Calculated properties

Compound; System; Functional; Remark; EB(Ti 2p3/2) − EB(substrate Ti 2p3/2) [eV]
clean (001)-oriented C54 TiSi2 surface; "surface Ti atom (bonded to 8 Si, and to O of the adsorbate; level with the adsorbate-free surface's top heavy atom; one of 2 alike) beside intact adsorbed acetylacetone (enol), coverage 0.64 per nm²"; PBEsol ΔSCF on r²SCAN+rVV10 geometries; "its lab check passed, but had no case like this; the thin slab distorts; the surface is metastable, as it has a lower form"; 0.65